Calculated properties

Compound; Space group; Case; Theory; Remark; Result
Ta3SiC4; P-43m, cubic; under +2.25% shear between [001] and [110]; PBEsol; -; "average nearest-neighbor distance 1.974 Å; smallest first-neighbour distance of tantalum 2.075 Å; maximum distance from Ta to its first-shell neighbors 2.089 Å"
Mn5Co3N2; Pmm2, orthorhombic; under +1.2% shear between [010] and [100]; LDA; doubtful; "average nearest-neighbor distance 1.960 Å; smallest first-neighbour distance of nitrogen 1.810 Å; maximum distance from N to its first-shell neighbors 1.850 Å"
Bi3SbTe6; -; sheet, +0.8% biaxial strain in its plane; r²SCAN; -; "average nearest-neighbor distance 3.069 Å; vertical height h between the lowest and highest atoms 7.460 Å; smallest first-neighbour distance of bismuth 3.042 Å; maximum distance from Bi to its first-shell neighbors 3.309 Å"
CuO; P42/mmc, tetragonal; -4.5% (001) biaxial strain, out-of-plane dimension fixed; PBE; -; "average nearest-neighbor distance 1.908 Å; smallest first-neighbour distance of copper 1.908 Å; maximum distance from Cu to its first-shell neighbors 1.908 Å"
PtSe2; -; two-dimensional crystal, uniaxial ΔL/L_0 = +0.5% along the in-plane direction orthogonal to a shortest lattice vector; r²SCAN; -; "average nearest-neighbor distance 2.512 Å; vertical height h between the lowest and highest atoms 2.630 Å; smallest first-neighbour distance of selenium 2.512 Å; maximum distance from Se to its first-shell neighbors 2.516 Å; resulting in-plane strain in the transverse direction -0.145 %"
Sn4Ge2HfSiO16; Fmmm; +3.6% shear strain between [001] and [010]; r²SCAN; -; "average nearest-neighbor distance 1.929 Å; smallest first-neighbour distance of germanium 1.886 Å; maximum distance from Ge to its first-shell neighbors 2.018 Å"
RuNi3Ge3Si; Pm, monoclinic; +2.4% (001) biaxial strain, out-of-plane dimension fixed; PBEsol; -; "average nearest-neighbor distance 2.374 Å; smallest first-neighbour distance of nickel 2.303 Å; maximum distance from Ni to its first-shell neighbors 2.945 Å"
BaSrHf2O6; P4/mmm, tetragonal; +3% (001) biaxial strain, out-of-plane dimension fixed; r²SCAN; -; "average nearest-neighbor distance 2.267 Å; smallest first-neighbour distance of oxygen 2.040 Å; maximum distance from O to its first-shell neighbors 2.129 Å"
ordered Hf0.75Zr0.25O2; P-4m2, tetragonal; +1.6% (110) biaxial strain, out-of-plane dimension fixed; LDA; -; "average nearest-neighbor distance 2.058 Å; smallest first-neighbour distance of hafnium 2.055 Å; maximum distance from Hf to its first-shell neighbors 2.362 Å"
CaCdSn; P-62m, hexagonal; under +2.25% shear between [11-20] and [1-100]; LDA; -; "average nearest-neighbor distance 2.956 Å; smallest first-neighbour distance of tin 2.827 Å; maximum distance from Sn to its first-shell neighbors 3.194 Å"
ZrSe2; -; two-dimensional crystal, in the unit cell of SnSe2; PBEsol; -; "average nearest-neighbor distance 2.687 Å; vertical height h between the lowest and highest atoms 3.098 Å; mean distance between the zirconium site and the 6 closest atoms 2.687 Å"
MgV2O6; C2/m; +1.6% uniaxial strain along [100], other dimensions held; PBEsol; -; "average nearest-neighbor distance 1.738 Å; smallest first-neighbour distance of magnesium 2.041 Å; maximum distance from Mg to its first-shell neighbors 2.185 Å"
Ba3ZrPb2O9; P-3m1, trigonal; in the unit cell of Ba3ZrTi2O9; PBEsol; -; "average nearest-neighbor distance 2.172 Å; mean distance between the lead site and the 6 closest atoms 2.038 Å"
Ga3Al5N3As5; Cm, monoclinic; +1.5% (100) biaxial strain, out-of-plane dimension fixed; PBEsol; -; "average nearest-neighbor distance 2.162 Å; smallest first-neighbour distance of gallium 1.943 Å; maximum distance from Ga to its first-shell neighbors 2.656 Å"
InScPBr; P4mm, tetragonal; in the unit cell of InScPI; rev-vdW-DF2; -; "average nearest-neighbor distance 2.832 Å; mean distance between the bromine site and the 4 closest atoms 3.072 Å"
Pb4SnTe5; C2/m, monoclinic; +1% (100) biaxial strain, out-of-plane dimension fixed; PBEsol; -; "average nearest-neighbor distance 3.201 Å; smallest first-neighbour distance of tin 3.172 Å; maximum distance from Sn to its first-shell neighbors 3.185 Å"
BaHf2O5; C2/m, monoclinic; uniaxial ε_[010] = +2.25%, ε_⊥ = 0; PBEsol; -; "average nearest-neighbor distance 2.096 Å; smallest first-neighbour distance of hafnium 1.922 Å; maximum distance from Hf to its first-shell neighbors 2.347 Å"
Ga6PAs5; Cm, monoclinic; in the unit cell of In6PAs5; r²SCAN; -; "average nearest-neighbor distance 2.610 Å; mean distance between the gallium site and the 4 closest atoms 2.631 Å"
PbSiCl6; P312, trigonal; under +1.5% shear between [11-20] and [0001]; PBE+D3(BJ); -; "average nearest-neighbor distance 2.319 Å; smallest first-neighbour distance of lead 2.883 Å; maximum distance from Pb to its first-shell neighbors 2.887 Å"
NbTa2CN2; P-6m2, hexagonal; in the unit cell of NbW2CN2; PBEsol; -; "average nearest-neighbor distance 2.184 Å; mean distance between the tantalum site and the 6 closest atoms 2.201 Å"
Nb2BO; R-3m; on the lattice of Nb2CO; PBE; -; "average nearest-neighbor distance 2.226 Å; mean distance between the boron site and the 6 closest atoms 2.187 Å"
In3Al2NSb4; R3m, rhombohedral; in the unit cell of In3Al2NAs4; PBEsol; -; "average nearest-neighbor distance 2.403 Å; mean distance between the antimony site and the 4 closest atoms 2.547 Å"
ordered Ba0.25Ca0.75O; C2/m, monoclinic; -2.25% (010) biaxial strain, out-of-plane dimension fixed; PBEsol; -; "average nearest-neighbor distance 2.344 Å; smallest first-neighbour distance of barium 2.568 Å; maximum distance from Ba to its first-shell neighbors 2.613 Å"
ReTe2; Pa-3, cubic; +1.6% (110) biaxial strain, out-of-plane dimension fixed; PBE; -; "average nearest-neighbor distance 2.730 Å; smallest first-neighbour distance of tellurium 2.721 Å; maximum distance from Te to its first-shell neighbors 3.054 Å"
ordered Mg0.875Zn0.125O; P2/m, monoclinic; under +3.6% shear between [100] and [010]; r²SCAN; -; "average nearest-neighbor distance 2.078 Å; smallest first-neighbour distance of zinc 2.104 Å; maximum distance from Zn to its first-shell neighbors 2.160 Å"
Hf5GaSn3; P63/mcm, hexagonal; uniaxial ε_[1-100] = -1.5%, ε_⊥ = 0; PBEsol; -; "average nearest-neighbor distance 2.800 Å; smallest first-neighbour distance of tin 2.896 Å; maximum distance from Sn to its first-shell neighbors 3.614 Å"
LiNbCl6; R-3; -2.4% uniaxial strain along [0001], other dimensions held; PBEsol; -; "average nearest-neighbor distance 2.371 Å; smallest first-neighbour distance of niobium 2.349 Å; maximum distance from Nb to its first-shell neighbors 2.349 Å"
VW2Ge3Si3; Cm; -4.5% biaxial strain in the (001) plane, other dimensions held; PBEsol; -; "average nearest-neighbor distance 2.491 Å; smallest first-neighbour distance of germanium 2.505 Å; maximum distance from Ge to its first-shell neighbors 2.684 Å"
ordered Ga0.8Al0.2As; R3m, rhombohedral; in the unit cell of Ga4AlP5; PBE; -; "average nearest-neighbor distance 2.383 Å; mean distance between the arsenic site and the 4 closest atoms 2.384 Å"
MoN; P63/mmc, hexagonal; under +3% shear between [11-20] and [1-100]; PBE; -; "average nearest-neighbor distance 2.156 Å; smallest first-neighbour distance of nitrogen 2.138 Å; maximum distance from N to its first-shell neighbors 2.220 Å"
ideal β-cristobalite GeO2; -; -; PBEsol; doubtful; "average nearest-neighbor distance 1.721 Å; lattice parameter a 7.949 Å; mean distance between the germanium site and the 4 closest atoms 1.721 Å"
Cs2Zn3GeAs4; C222, orthorhombic; in the unit cell of Rb2Zn3GeAs4; PBEsol; -; "average nearest-neighbor distance 2.723 Å; mean distance between the cesium site and the 20 closest atoms 3.911 Å"